Computed values

crystal  system  theory  remark  result
an extra Y atom in amorphous W64B20N16  relaxed from the largest voids, mean over sites  r²SCAN  this method missed its lab check; a learned potential made the glass; other atoms move most in some hops; some hops end in hardly any well; single hops understate the barrier to diffusion  lowest barrier for a single hop 3.93 eV; E$_{sol}$ at the saddle point of the easiest hop, referenced to bulk Y 3.30 eV
hydroxylated monoclinic HfO$_2$ (-111) facet with 2.3 terminal OH and 2.3 μ-OH groups per nm²  O atom (in C10H14IrO4; bonded to C and Ir, and to Hf of the surface) of the adsorbed product of the step O-H* + Ir(acac)3 → O-Ir(acac)2* + Hacac, adsorption density 0.76 nm⁻²  r2SCAN ΔSCF on r2SCAN+rVV10 geometries  not checked against measurements; the product may have lower forms  core-level O 1s binding-energy shift (relative to O bonded to C and Ir in gaseous Ir(acac)3) 0.76 eV; initial-state part of the O 1s shift (relative to O bonded to C and Ir in gaseous Ir(acac)3) 1.67 eV; final-state (screening) part of the O 1s shift (relative to O bonded to C and Ir in gaseous Ir(acac)3) -0.91 eV
additional B atom in a-Ru$_{50}$Ta$_{50}$  in one cell, at the most stable site, with nearby atoms Ru 2.08, Ru 2.14, Ru 2.18, Ta 2.31, Ru 2.50, Ta 2.59, Ta 2.61, Ta 2.67 Å away  r²SCAN  a learned potential made the glass  lowest of the three B vibrational frequencies with host atoms fixed 302 1/cm; B local vibrational mode (LVM) frequency (middle of three, fixed host) 531 1/cm; highest of the three normal-mode frequencies of boron in a rigid host 660 1/cm
an O vacancy near the interface of amorphous SiO2 on β-Ga2O3(-201)  1.7 Å into the β-Ga2O3 from interface 1, at a site bonded to 3 Ga  HSE  one site in one model  integrated spin density in charge state +1 1 μB; shortest Ga-Ga distance across the vacancy in charge state +1 3.31 angstrom; largest local magnetic moment by Hirshfeld analysis, on Ga, charge state +1 0.57 μB